1. polar orthorhombic (Pca2_1) ZrO$_2$, Mo on 12.5% of cation sites, compensating cation vacancies on 6.25% of cation sites, zero stress, single Zr$_{26}$Mo$_4$O$_{64}$ SQS, homogeneous polarization switching via the tetragonal phase: r2SCAN+rVV10 (remark: not checked against measurements; the tetragonal structure is distorted) energy barrier for polarization reversal 95.3 meV per formula unit, reaction energy of polarization switching, E$_{final}$ − E$_{initial}$, without dopant rearrangement 56.5 meV per formula unit, P$_{sp}$ (half the switching charge along c) 41.2 μC/cm²
2. polar orthorhombic (Pca21) HfO2 with Al on 12.5% of the cation sites and compensating vacancies on 3.12% of the O sites, with the dopants filling adjacent cation planes in turn, normal to the polar phase's a axis, stress-free, Hf28Al4O62 cell, lowest unconstrained path found for polarization reversal in 32 formula units: GGA-PBEsol (remark: not checked against measurements) energy barrier for polarization reversal 21.3 meV per formula unit
3. polar orthorhombic (Pca21) HfO2 with Te on 3.12% of the cation sites, stress-free, one quasi-random Hf31TeO64 cell, uniform polarization reversal through the tetragonal structure: GGA-PBEsol (remark: not checked against measurements) energy barrier for polarization reversal 84.5 meV per formula unit, reaction energy of polarization switching, E$_{final}$ − E$_{initial}$, without dopant rearrangement 0.1 meV per formula unit, P$_{sp}$ (half the switching charge along c) 52.3 μC/cm²
4. ZrO$_2$:Ba (Pca2₁, 3.12% cation-site substitution, 1.56% of O sites vacant for charge balance), (001)-oriented film at -2% epitaxial strain, biaxial, one Zr$_{31}$BaO$_{63}$ special quasirandom structure, uniform switching in which polar layers become spacers and vice versa: r²SCAN (remark: not checked against measurements) energy barrier for polarization reversal 62.8 meV per formula unit, reaction energy of polarization switching, E$_{final}$ − E$_{initial}$, without dopant rearrangement 36.1 meV per formula unit, P$_{sp}$ (half the switching charge along c) 53.5 μC/cm²
5. polar orthorhombic (Pca21) ZrO2 with Te on 6.25% of the cation sites, stress-free, one quasi-random Zr30Te2O64 cell, uniform polarization reversal with oxygen crossing the cation planes, through Pbcm: HSE06 on r2SCAN+rVV10 geometries (remark: not checked against measurements) energy barrier for polarization reversal 173.5 meV per formula unit
6. HfO$_2$:Nd (Pca2₁, 6.25% cation-site substitution, 1.56% of O sites vacant for charge balance), stress-free, one Hf$_{30}$Nd$_2$O$_{63}$ SQS, most favourable unconstrained ferroelectric reversal path identified in a cell of 32 f.u.: DFT-LDA (remark: not checked against measurements) energy barrier for polarization reversal 45.3 meV per formula unit
7. wurtzite AlN with 8.33% Sc on the cation sublattice, film orientation (0001), +3% biaxial strain, single quasi-random Al$_{44}$Sc$_4$N$_{48}$ supercell, lowest unconstrained path located for switching 48 formula units: r²SCAN (remark: not checked against measurements) energy barrier for polarization reversal 68.6 meV per formula unit
8. Al-doped polar orthorhombic (Pca2_1) ZrO$_2$ with Al on 6.25% of cation sites, compensating vacancies on 1.56% and uncompensated vacancies on 1.56% of the O sites, σ = 0, one Zr$_{30}$Al$_2$O$_{62}$ SQS supercell, coherent polarization reversal with polar/spacer layer exchange: r2SCAN+rVV10 (remark: not checked against measurements) energy barrier for polarization reversal 48.4 meV per formula unit, reaction energy of polarization switching, E$_{final}$ − E$_{initial}$, without dopant rearrangement 45.9 meV per formula unit, P$_{sp}$ (half the switching charge along c) 42.6 μC/cm²
9. polar orthorhombic (Pca21) Hf0.5Zr0.5O2 with Ge on 6.25% of the cation sites, (111) film at 0% biaxial strain, one quasi-random Hf15Zr15Ge2O64 cell, uniform polarization reversal with the polar and spacer layers swapping roles: HSE06 on r2SCAN+rVV10 geometries (remark: not checked against measurements; may be too low, as this method's own top may lie elsewhere; another path to the same state is lower) energy barrier for polarization reversal 22.3 meV per formula unit
10. Ce-doped polar orthorhombic (Pca2_1) ZrO$_2$ with Ce on 6.25% of cation sites, the dopants filling adjacent cation planes normal to the polar phase's c axis in turn, lowest unconstrained ferroelectric switching pathway identified for 32 f.u., Zr$_{30}$Ce$_2$O$_{64}$ supercell, zero external stress: r2SCAN+rVV10 (remark: not checked against measurements; its saddle is one of uniform reversal) energy barrier for polarization reversal 27.8 meV per formula unit
11. wurtzite Al$_{0.83}$Sc$_{0.17}$N with 12.5% La on the cation sublattice, fully relaxed, one Al$_{34}$Sc$_8$La$_6$N$_{48}$ SQS, uniform switching through the layered hexagonal (P6_3/mmc) structure: r²SCAN (remark: not checked against measurements) energy barrier for polarization reversal 205.2 meV per formula unit, reaction energy of polarization switching, E$_{final}$ − E$_{initial}$, without dopant rearrangement 2.9 meV per formula unit, P$_{sp}$ (half the switching charge along c) 112.3 μC/cm²
12. orthorhombic Pca2_1 ZrO$_2$ with La and Y on 3.12% and 3.12% of the cation sites and compensating V_O on 1.56% of the O sites, σ = 0, one Zr$_{30}$LaYO$_{63}$ SQS supercell, coherent polarization reversal with polar/spacer layer exchange: DFT-LDA (remark: not checked against measurements) energy barrier for polarization reversal 35.1 meV per formula unit, reaction energy of polarization switching, E$_{final}$ − E$_{initial}$, without dopant rearrangement 19.9 meV per formula unit, P$_{sp}$ (half the switching charge along c) 49.9 μC/cm²
13. polar orthorhombic (Pca21) HfO2 with Ba on 3.12% of the cation sites and compensating vacancies on 1.56% of the O sites, (001) film at 0% biaxial strain, one quasi-random Hf31BaO63 cell, uniform polarization reversal with the polar and spacer layers swapping roles: GGA-PBEsol (remark: not checked against measurements) energy barrier for polarization reversal 51.5 meV per formula unit, reaction energy of polarization switching, E$_{final}$ − E$_{initial}$, without dopant rearrangement 27.6 meV per formula unit, P$_{sp}$ (half the switching charge along c) 49.5 μC/cm²
14. polar orthorhombic HfO$_2$ (space group Pca2₁), (101) film, ε$_{xx}$ = ε$_{yy}$ = +2%, lowest unconstrained switching pathway found, 32 f.u. switched: GGA-PBEsol (remark: not checked against measurements) energy barrier for polarization reversal 50.1 meV per formula unit
15. wurtzite AlN with 33.3% Gd on the cation sublattice, ε = +2% (biaxial), (0001) film, Al$_{32}$Gd$_{16}$N$_{48}$ SQS supercell, collective wurtzite-to-wurtzite inversion via the layered-hexagonal geometry: r2SCAN+rVV10 (remark: not checked against measurements) energy barrier for polarization reversal 279.2 meV per formula unit, reaction energy of polarization switching, E$_{final}$ − E$_{initial}$, without dopant rearrangement 1.3 meV per formula unit
16. polar orthorhombic ZrO$_2$ (space group Pca2₁), (001) film, ε$_{xx}$ = ε$_{yy}$ = +1%, lowest unconstrained switching pathway found, 32 f.u. switched: DFT-LDA (remark: not checked against measurements) energy barrier for polarization reversal 33.9 meV per formula unit
17. polar orthorhombic (Pca21) Hf0.5Zr0.5O2 with Pb on 3.12% of the cation sites and compensating vacancies on 1.56% of the O sites, stress-free, one quasi-random Zr16Hf15PbO63 cell, lowest unconstrained path found for polarization reversal in 32 formula units: DFT-LDA (remark: not checked against measurements; the saddle is unconfirmed) energy barrier for polarization reversal 40.0 meV per formula unit
18. orthorhombic Pca2_1 ZrO$_2$ with Al and Sc on 3.12% and 3.12% of the cation sites and compensating V_O on 1.56% of the O sites, σ = 0, one Zr$_{30}$AlScO$_{63}$ SQS supercell, coherent polarization reversal with polar/spacer layer exchange: r²SCAN (remark: not checked against measurements) energy barrier for polarization reversal 35.3 meV per formula unit, reaction energy of polarization switching, E$_{final}$ − E$_{initial}$, without dopant rearrangement 21.6 meV per formula unit, P$_{sp}$ (half the switching charge along c) 45.2 μC/cm²
19. wurtzite GaN with B on 8.33% of the cation sites, stress-free, one quasi-random Ga44B4N48 cell, lowest unconstrained path found for polarization reversal in 48 formula units: r²SCAN (remark: not checked against measurements) energy barrier for polarization reversal 109.4 meV per formula unit
20. orthorhombic Pca2_1 HfO$_2$ with Gd and Sc on 3.12% and 3.12% of the cation sites and compensating V_O on 1.56% of the O sites, zero stress, single Hf$_{30}$GdScO$_{63}$ SQS, homogeneous polarization switching via the tetragonal phase: GGA-PBEsol (remark: not checked against measurements) energy barrier for polarization reversal 62.4 meV per formula unit, reaction energy of polarization switching, E$_{final}$ − E$_{initial}$, without dopant rearrangement 10.5 meV per formula unit, P$_{sp}$ (half the switching charge along c) 50.3 μC/cm²
21. Hf$_{0.5}$Zr$_{0.5}$O$_2$:Co (Pca2₁, 3.12% cation-site substitution, 1.56% of O sites vacant for charge balance), stress-free, one Zr$_{16}$Hf$_{15}$CoO$_{63}$ SQS, most favourable unconstrained ferroelectric reversal path identified in a cell of 32 f.u.: DFT-LDA (remark: not checked against measurements) energy barrier for polarization reversal 38.6 meV per formula unit
22. polar Pca2₁ phase of HfO$_2$ with 6.25 cat.% Y and compensating vacancies on 1.56% of O sites, the Y filling adjacent cation planes perpendicular to b in turn, polarization flipped uniformly in a stress-free Hf$_{30}$Y$_2$O$_{63}$ cell, polar layers and nonpolar spacers trading roles: HSE06 on r2SCAN+rVV10 geometries (remark: not checked against measurements; may be too low, as this method's own top may lie elsewhere; another path to the same state is lower) energy barrier for polarization reversal 56.7 meV per formula unit
23. wurtzite AlN with 4.17% Gd on the cation sublattice, stress-free, one Al$_{46}$Gd$_2$N$_{48}$ SQS, most favourable unconstrained ferroelectric reversal path identified in a cell of 48 f.u.: r2SCAN+rVV10 (remark: not checked against measurements) energy barrier for polarization reversal 83.1 meV per formula unit
24. HfO$_2$:Lu (Pca2₁, 6.25% cation-site substitution, 1.56% of O sites vacant for charge balance), stress-free, one Hf$_{30}$Lu$_2$O$_{63}$ SQS, most favourable unconstrained ferroelectric reversal path identified in a cell of 32 f.u.: GGA-PBEsol (remark: not checked against measurements) energy barrier for polarization reversal 52.6 meV per formula unit
25. polar orthorhombic (Pca21) Hf0.5Zr0.5O2 with Gd on 6.25% of the cation sites and compensating vacancies on 1.56% of the O sites, (111) film at -2% biaxial strain, one quasi-random Hf15Zr15Gd2O63 cell, uniform polarization reversal with the polar and spacer layers swapping roles: DFT-LDA (remark: not checked against measurements) energy barrier for polarization reversal 39.5 meV per formula unit, reaction energy of polarization switching, E$_{final}$ − E$_{initial}$, without dopant rearrangement 21.9 meV per formula unit, P$_{sp}$ (half the switching charge along c) 54.9 μC/cm²
26. Al,Ta-codoped polar orthorhombic HfO$_2$ (Pca2₁) with 12.5% Al and 12.5% Ta on the cation sites, stress-free, one Hf$_{24}$Al$_4$Ta$_4$O$_{64}$ SQS, most favourable unconstrained ferroelectric reversal path identified in a cell of 32 f.u.: HSE06 on r2SCAN+rVV10 geometries (remark: not checked against measurements; the path passes a structure below both polar states) energy barrier for polarization reversal 11.5 meV per formula unit
27. Ca,Mo-codoped polar orthorhombic HfO$_2$ (Pca2₁) with 6.25% Ca and 6.25% Mo on the cation sites, stress-free, one Hf$_{28}$Ca$_2$Mo$_2$O$_{64}$ SQS, most favourable unconstrained ferroelectric reversal path identified in a cell of 32 f.u.: HSE06 on r2SCAN+rVV10 geometries (remark: not checked against measurements; the saddle is unconfirmed) energy barrier for polarization reversal 14.4 meV per formula unit
28. polar orthorhombic (Pca21) Hf0.5Zr0.5O2 with Mg on 3.12% of the cation sites and compensating vacancies on 1.56% of the O sites, (001) film at -1% biaxial strain, one quasi-random Zr16Hf15MgO63 cell, uniform polarization reversal with the polar and spacer layers swapping roles: HSE06 on r2SCAN+rVV10 geometries (remark: not checked against measurements) energy barrier for polarization reversal 55.5 meV per formula unit
29. wurtzite-type Al$_{0.67}$Sc$_{0.33}$N containing Si at 6.25% of cation sites and charge-balancing cation vacancies at 2.08% of cation sites, stress-free, one Al$_{28}$Sc$_{16}$Si$_3$N$_{48}$ SQS, most favourable unconstrained ferroelectric reversal path identified in a cell of 48 f.u.: HSE06 on r2SCAN+rVV10 geometries (remark: not checked against measurements) energy barrier for polarization reversal 63.9 meV per formula unit
30. polar o-ZrO$_2$ with 6.25% of the cations replaced by Ge, σ = 0, one Zr$_{30}$Ge$_2$O$_{64}$ SQS supercell, coherent polarization reversal with polar/spacer layer exchange: GGA-PBEsol (remark: not checked against measurements) energy barrier for polarization reversal 16.4 meV per formula unit, reaction energy of polarization switching, E$_{final}$ − E$_{initial}$, without dopant rearrangement 0.0 meV per formula unit, P$_{sp}$ (half the switching charge along c) 44.8 μC/cm²
31. polar orthorhombic (Pca21) ZrO2 with Lu on 12.5% of the cation sites and Ta on 12.5% of the cation sites, stress-free, one quasi-random Zr24Lu4Ta4O64 cell, lowest unconstrained path found for polarization reversal in 32 formula units: HSE06 on r2SCAN+rVV10 geometries (remark: not checked against measurements) energy barrier for polarization reversal 24.2 meV per formula unit
32. wurtzite AlN with In on 16.7% of the cation sites, with the dopants filling whole columns along c, stress-free, Al40In8N48 cell, uniform polarization reversal through the layered hexagonal structure: r²SCAN (remark: not checked against measurements) energy barrier for polarization reversal 338.5 meV per formula unit, reaction energy of polarization switching, E$_{final}$ − E$_{initial}$, without dopant rearrangement 0.0 meV per formula unit, P$_{sp}$ (half the switching charge along c) 129.0 μC/cm²